r²SCAN gives orthorhombic La$_2$AuIn$_3$ (No. 25) a total DOS at the Fermi energy calculated with SOC of 0.63 per eV per atom.
r²SCAN predicts that K2EuIO6 (Fm-3m) has an absolute difference between majority- and minority-spin VBM energies of 0.13 eV and an energy separation between the spin-up and spin-down conduction band minima of 2.96 eV.
r²SCAN predicts that orthorhombic Nb$_3$WRe (No. 63) has a Nb 4d projected DOS at the Fermi level (states/eV per Nb atom) of 0.38, a W 5d projected DOS at the Fermi level (states/eV per W atom) of 0.57 and a Re 5d projected DOS at the Fermi level (states/eV per Re atom) of 0.42.
r²SCAN predicts that tetragonal WRh$_2$Zn (No. 123) has a V$_{zz}$(W) of 2.60 ×10²¹ V/m², an asymmetry parameter of the electric field gradient at W of 0.00, a V$_{zz}$(Rh) of 4.14 ×10²¹ V/m², an asymmetry parameter of the electric field gradient at Rh of 0.00, a V$_{zz}$(Zn) of 0.04 ×10²¹ V/m² and an asymmetry parameter of the electric field gradient at Zn of 0.00.
r²SCAN gives tetragonal BaScSi (No. 129) a ρλ figure of merit along the worst transport axis of 39.5 ×10⁻¹⁶ Ω m² and a spin polarisation of the current of 21 %.
r2SCAN+rVV10 gives Ac2PbAt2 (R-3m) an in-plane (ab) hole effective mass of 1.0 m_0 and a c-axis hole effective mass of 10 m_0.
r2SCAN+rVV10 predicts that gadolinium-155 Mössbauer spectra of rhombohedral CsGdNb$_6$Cl$_{18}$ (No. 146) has an isomer shift δ at the Gd site referred to a source embedded in SmPd$_3$ of 0.54 mm/s, a gadolinium nuclear quadrupole coupling e²Qq of -0.82 mm/s, a V$_{zz}$(Gd) of -1.86 ×10²¹ V/m² and an asymmetry parameter of the electric field gradient at Gd of 0.00.
r²SCAN gives cubic V$_6$FeCo (No. 200) a net magnetization of 0.00 Bohr magnetons per atom.
r²SCAN predicts that rhombohedral BaCaBi$_4$O$_8$ (No. 160) has an in-plane (ab) hole effective mass of 1.9 m_0 and a c-axis hole effective mass of 3.0 m_0.
r²SCAN gives monoclinic gadolinium oxide hydroxide (No. 11) a mean atomic volume of 11.6 A^3/atom.
HSE06 gives NaMgSbCl6 (P-31c) a calculated E$_{gap}$ of 4.24 eV.
r²SCAN gives Ir3Si (I4/mcm) a 5d-projected electron count per Ir site in the occupied bands of 7.9, an occupied Ir 5d band center relative to the Fermi level of -3.63 eV, a 3p-projected electron count per Si site in the occupied bands of 2.7 and an occupied Si 3p band center relative to the Fermi level of -5.55 eV.